Calculations on single Cr atom on freestanding pristine monolayer 1H-TaS₂ with RPBE on rev-vdW-DF2 geometries (remark: the same calculation in r2SCAN+rVV10 missed its lab check) yield an E_bind at the most favourable binding site, free-atom reference, positive when bound of 2.88 eV and a transition-state energy relative to the isolated atom, for passage through the sheet of 0.27 eV.
With r²SCAN+rVV10, we obtain for one Na atom on free-standing graphene with a Stone-Wales defect (remark: this method missed its lab check) an E_bind at the most favourable binding site, free-atom reference, positive when bound of 1.33 eV, a transition-state energy relative to the isolated atom, for passage through the sheet of 7.13 eV, an energy change on moving one Na atom from the bulk to its most stable site of -0.19 eV, an energy relative to bulk Na at the transition state for passing through of 8.26 eV, a most favorable site energy, adatom on the perfect sheet as reference of -0.40 eV and a relative energy of the pass-through transition state (zero: adatom on pristine sheet) of 8.06 eV.